ilmenite KSbO$_{3}$ | DFT-r2SCAN | elastic stiffness constant C$_{15}$ 9.5 GPa
La$_{3}$Co$_{2}$Zn$_{2}$ (C2/m) | DFT-r2SCAN | elastic stiffness constant C$_{44}$ 25.5 GPa | elastic stiffness constant C$_{55}$ 18.8 GPa | elastic stiffness constant C$_{66}$ 7.8 GPa | elastic stiffness constant C$_{15}$ 5.1 GPa | elastic stiffness constant C$_{25}$ 4.4 GPa | elastic stiffness constant C$_{35}$ 8.2 GPa
YO$_{2}$ (P$\bar{1}$) | DFT-r2SCAN | elastic stiffness constant C$_{45}$ 5.2 GPa | elastic stiffness constant C$_{46}$ 8.1 GPa | elastic stiffness constant C$_{56}$ 12.1 GPa
CaSc$_{3}$Ni$_{8}$ (R3m) | DFT-r2SCAN | elastic stiffness constant C$_{11}$ 224 GPa | elastic stiffness constant C$_{12}$ 105 GPa | elastic stiffness constant C$_{13}$ 93.7 GPa | elastic stiffness constant C$_{33}$ 231 GPa | elastic stiffness constant C$_{44}$ 50.1 GPa | elastic stiffness constant C$_{14}$ -13.9 GPa
Mg$_{4}$CuGa$_{5}$ (I4) | DFT-r2SCAN | elastic stiffness constant C$_{11}$ 83.6 GPa | elastic stiffness constant C$_{12}$ 50.9 GPa | elastic stiffness constant C$_{13}$ 30.8 GPa | elastic stiffness constant C$_{33}$ 94.5 GPa | elastic stiffness constant C$_{44}$ 14.6 GPa | elastic stiffness constant C$_{66}$ 32.1 GPa
Ti5MoC6 (C2/m) | DFT-r2SCAN | elastic stiffness constant C$_{11}$ 552 GPa | elastic stiffness constant C$_{12}$ 141 GPa | elastic stiffness constant C$_{13}$ 150 GPa | elastic stiffness constant C$_{22}$ 554 GPa | elastic stiffness constant C$_{23}$ 150 GPa | elastic stiffness constant C$_{33}$ 542 GPa
LaMg2 (P63/mmc) | DFT-r2SCAN | elastic stiffness constant C$_{11}$ 58.8 GPa | elastic stiffness constant C$_{12}$ 30.4 GPa | elastic stiffness constant C$_{13}$ 21.4 GPa | elastic stiffness constant C$_{33}$ 64.0 GPa | elastic stiffness constant C$_{44}$ 18.6 GPa
MgMnSiO$_{5}$ (P$\bar{1}$) | r2SCAN+U | elastic stiffness constant C$_{24}$ 26.3 GPa | elastic stiffness constant C$_{25}$ 9.7 GPa | elastic stiffness constant C$_{26}$ -39.4 GPa | elastic stiffness constant C$_{34}$ -11.1 GPa | elastic stiffness constant C$_{35}$ 16.2 GPa | elastic stiffness constant C$_{36}$ -21.5 GPa
Tl$_{2}$PbZrS$_{4}$ (C2/c) | r2SCAN+rVV10 | elastic stiffness constant C$_{11}$ 81.6 GPa | elastic stiffness constant C$_{12}$ 25.6 GPa | elastic stiffness constant C$_{13}$ 35.4 GPa | elastic stiffness constant C$_{22}$ 90.5 GPa | elastic stiffness constant C$_{23}$ 37.6 GPa | elastic stiffness constant C$_{33}$ 70.8 GPa
EuCl$_{3}$ (P2$_{1}$/m) | r2SCAN+rVV10 | elastic stiffness constant C$_{11}$ 54.4 GPa | elastic stiffness constant C$_{12}$ 34.1 GPa | elastic stiffness constant C$_{13}$ 21.1 GPa | elastic stiffness constant C$_{22}$ 70.6 GPa | elastic stiffness constant C$_{23}$ 31.4 GPa | elastic stiffness constant C$_{33}$ 54.3 GPa
Ba2PdIn2 (C2/m) | DFT-r2SCAN | elastic stiffness constant C$_{11}$ 38.4 GPa | elastic stiffness constant C$_{12}$ 25.1 GPa | elastic stiffness constant C$_{13}$ 20.5 GPa | elastic stiffness constant C$_{22}$ 39.3 GPa | elastic stiffness constant C$_{23}$ 27.7 GPa | elastic stiffness constant C$_{33}$ 61.3 GPa
V2Pd3Pt4 (C2/m) | DFT-r2SCAN | elastic stiffness constant C$_{11}$ 329 GPa | elastic stiffness constant C$_{12}$ 174 GPa | elastic stiffness constant C$_{13}$ 144 GPa | elastic stiffness constant C$_{22}$ 301 GPa | elastic stiffness constant C$_{23}$ 183 GPa | elastic stiffness constant C$_{33}$ 348 GPa
NiAl$_{2}$S$_{4}$ (Imma) | DFT-r2SCAN | elastic stiffness constant C$_{11}$ 168 GPa | elastic stiffness constant C$_{12}$ 37.3 GPa | elastic stiffness constant C$_{13}$ 63.0 GPa | elastic stiffness constant C$_{22}$ 185 GPa | elastic stiffness constant C$_{23}$ 80.1 GPa | elastic stiffness constant C$_{33}$ 119 GPa
SrSn$_{5}$ (Immm) | DFT-r2SCAN | elastic stiffness constant C$_{44}$ 16.7 GPa | elastic stiffness constant C$_{55}$ 29.9 GPa | elastic stiffness constant C$_{66}$ 18.1 GPa
TiPt$_{2}$Al$_{4}$ (R$\bar{3}$m) | DFT-r2SCAN | elastic stiffness constant C$_{11}$ 256 GPa | elastic stiffness constant C$_{12}$ 127 GPa | elastic stiffness constant C$_{13}$ 104 GPa | elastic stiffness constant C$_{33}$ 226 GPa | elastic stiffness constant C$_{44}$ 61.1 GPa | elastic stiffness constant C$_{14}$ -13.4 GPa
BaTi(PO$_{4}$)$_{2}$ (P$\bar{3}$m1) | DFT-r2SCAN | elastic stiffness constant C$_{11}$ 187 GPa | elastic stiffness constant C$_{12}$ 119 GPa | elastic stiffness constant C$_{13}$ 33.0 GPa | elastic stiffness constant C$_{33}$ 82.9 GPa | elastic stiffness constant C$_{44}$ 42.0 GPa | elastic stiffness constant C$_{14}$ -3.5 GPa
PdTe (R-3m) | r2SCAN+rVV10 | elastic stiffness constant C$_{11}$ 104 GPa | elastic stiffness constant C$_{12}$ 74.1 GPa | elastic stiffness constant C$_{13}$ 43.5 GPa | elastic stiffness constant C$_{33}$ 65.1 GPa | elastic stiffness constant C$_{44}$ 20.5 GPa | elastic stiffness constant C$_{14}$ 7.8 GPa
HfZr$_{2}$FeRh$_{2}$Al$_{3}$ (Amm2) | DFT-r2SCAN | elastic stiffness constant C$_{44}$ 60.8 GPa | elastic stiffness constant C$_{55}$ 83.5 GPa | elastic stiffness constant C$_{66}$ 86.2 GPa
SrAu$_{6}$Zn$_{6}$ (Immm) | DFT-r2SCAN | elastic stiffness constant C$_{11}$ 155 GPa | elastic stiffness constant C$_{12}$ 77.4 GPa | elastic stiffness constant C$_{13}$ 72.1 GPa | elastic stiffness constant C$_{22}$ 191 GPa | elastic stiffness constant C$_{23}$ 86.3 GPa | elastic stiffness constant C$_{33}$ 133 GPa
AgCoPO4 (P-1) | r2SCAN+U | elastic stiffness constant C$_{44}$ 35.6 GPa | elastic stiffness constant C$_{55}$ 27.8 GPa | elastic stiffness constant C$_{66}$ 24.2 GPa | elastic stiffness constant C$_{14}$ 10.1 GPa | elastic stiffness constant C$_{15}$ -11.9 GPa | elastic stiffness constant C$_{16}$ 10.8 GPa
La$_{3}$Ni$_{2}$ (C2/m) | DFT-r2SCAN | elastic stiffness constant C$_{44}$ 13.2 GPa | elastic stiffness constant C$_{55}$ 7.6 GPa | elastic stiffness constant C$_{66}$ 10.5 GPa | elastic stiffness constant C$_{15}$ 8.3 GPa | elastic stiffness constant C$_{25}$ 0.1 GPa | elastic stiffness constant C$_{35}$ -0.9 GPa
V$_{6}$GaAl$_{5}$ (Immm) | DFT-r2SCAN | elastic stiffness constant C$_{11}$ 174 GPa | elastic stiffness constant C$_{12}$ 61.2 GPa | elastic stiffness constant C$_{13}$ 64.3 GPa | elastic stiffness constant C$_{22}$ 240 GPa | elastic stiffness constant C$_{23}$ 110 GPa | elastic stiffness constant C$_{33}$ 154 GPa
ErMo(CN)8·4H2O (P4/nmm) | r2SCAN+rVV10 | elastic stiffness constant C$_{11}$ 74.5 GPa | elastic stiffness constant C$_{12}$ 14.0 GPa | elastic stiffness constant C$_{13}$ 30.7 GPa | elastic stiffness constant C$_{33}$ 42.5 GPa | elastic stiffness constant C$_{44}$ 26.0 GPa | elastic stiffness constant C$_{66}$ 7.2 GPa
BaMg$_{2}$PtIn (I4mm) | DFT-r2SCAN | elastic stiffness constant C$_{11}$ 59.7 GPa | elastic stiffness constant C$_{12}$ 34.5 GPa | elastic stiffness constant C$_{13}$ 43.4 GPa | elastic stiffness constant C$_{33}$ 66.3 GPa | elastic stiffness constant C$_{44}$ 22.5 GPa | elastic stiffness constant C$_{66}$ 13.9 GPa
C$_{26}$H$_{16}$N$_{6}$ (P$\bar{1}$) | r2SCAN+rVV10 | elastic stiffness constant C$_{11}$ 17.4 GPa | elastic stiffness constant C$_{12}$ 11.6 GPa | elastic stiffness constant C$_{13}$ 8.9 GPa | elastic stiffness constant C$_{22}$ 15.3 GPa | elastic stiffness constant C$_{23}$ 9.5 GPa | elastic stiffness constant C$_{33}$ 22.2 GPa
α-NaAlH$_{4}$ | DFT-r2SCAN | elastic stiffness constant C$_{16}$ -4.0 GPa
Rb$_{5}$AgO$_{2}$S (P4/mmm) | r2SCAN+rVV10 | elastic stiffness constant C$_{11}$ 47.8 GPa | elastic stiffness constant C$_{12}$ 8.1 GPa | elastic stiffness constant C$_{13}$ 16.1 GPa | elastic stiffness constant C$_{33}$ 63.0 GPa | elastic stiffness constant C$_{44}$ 6.3 GPa | elastic stiffness constant C$_{66}$ 6.8 GPa
La$_{2}$Pt$_{3}$AuGa$_{4}$ (P$\bar{4}$m2) | DFT-r2SCAN | elastic stiffness constant C$_{11}$ 164 GPa | elastic stiffness constant C$_{12}$ 77.1 GPa | elastic stiffness constant C$_{13}$ 117 GPa | elastic stiffness constant C$_{33}$ 152 GPa | elastic stiffness constant C$_{44}$ 34.4 GPa | elastic stiffness constant C$_{66}$ 3.7 GPa
Zr$_{3}$O (R$\bar{3}$c) | DFT-r2SCAN | elastic stiffness constant C$_{11}$ 216 GPa | elastic stiffness constant C$_{12}$ 113 GPa | elastic stiffness constant C$_{13}$ 91.5 GPa | elastic stiffness constant C$_{33}$ 232 GPa | elastic stiffness constant C$_{44}$ 79.8 GPa | elastic stiffness constant C$_{14}$ -16.2 GPa
HfAuZn$_{11}$ (C2/m) | DFT-r2SCAN | elastic stiffness constant C$_{11}$ 165 GPa | elastic stiffness constant C$_{12}$ 79.4 GPa | elastic stiffness constant C$_{13}$ 84.9 GPa | elastic stiffness constant C$_{22}$ 178 GPa | elastic stiffness constant C$_{23}$ 85.9 GPa | elastic stiffness constant C$_{33}$ 176 GPa
C20H14F4I2N4O2 (P-1) | r2SCAN+rVV10 | elastic stiffness constant C$_{11}$ 27.8 GPa | elastic stiffness constant C$_{12}$ 8.1 GPa | elastic stiffness constant C$_{13}$ 17.2 GPa | elastic stiffness constant C$_{22}$ 12.3 GPa | elastic stiffness constant C$_{23}$ 10.1 GPa | elastic stiffness constant C$_{33}$ 38.1 GPa
La6Ge2AsTe3 (C2/m) | r2SCAN+rVV10 | elastic stiffness constant C$_{46}$ -8.8 GPa